Simulation summary

formula & system & method & remark & ¹⁷O quadrupole coupling constant (C_Q) [MHz] \\
\hline
a-InGaZnO4 at a low density of 4.75 g/cm³ & O atom (bonded to 2 In, 1 Ga and 1 Zn; 2.51 Å from the defect) at interstitial H (charge -1; as H on metal; nearest metals In at 1.9 Å, In at 2.1 Å, In at 2.8 Å, In at 2.8 Å and Zn at 2.9 Å) & HSE06 on r²SCAN geometries & such values missed their lab check; a learned potential made the glass; the structure isn't a minimum in HSE06; usually not the lowest form at this charge & 3.06 \\